DFT results

B<sub>3</sub>VZr (space group Cmcm, no. 63) by r2SCAN => real permittivity ε′ at 633 nm 2.3, imaginary part of the dielectric constant at a wavelength of 633 nm 21
NiRh<sub>5</sub>Sc<sub>6</sub> (space group Immm, no. 71) by r2SCAN => 3d orbital population per Sc atom (occupied states) 1.8, centre of gravity of the occupied Sc 3d states with respect to the Fermi energy -2.67 eV, 3d orbital population per Ni atom (occupied states) 8.9, centre of gravity of the occupied Ni 3d states with respect to the Fermi energy -2.09 eV, 4d orbital population per Rh atom (occupied states) 8.4, centre of gravity of the occupied Rh 4d states with respect to the Fermi energy -2.99 eV
SrNiGe (space group P213) by r2SCAN => bare plasma frequency ω<sub>pl</sub> 2.45 eV, r.m.s. Fermi speed 4.86 ×10⁵ m/s, interconnect figure of merit ρλ 40.2 ×10⁻¹⁶ Ω m²
BO<sub>9</sub>Pr<sub>3</sub>W (space group P6<sub>3</sub>, no. 173) by r2SCAN shifted to the HSE06 gap (remark: 4f levels left out) => direct optical absorption onset E<sub>onset</sub> at 1 μm⁻¹ 5.06 eV, calculated E<sub>onset</sub> − E<sub>g</sub> 0.17 eV, direct optical absorption onset E<sub>onset</sub> at 10 μm⁻¹ 5.39 eV, α<sub>dir</sub>(589 nm) 0.00 per μm, ideal solar conversion efficiency of a 0.5 micron thick PV cell without phonon-assisted absorption 0.0 %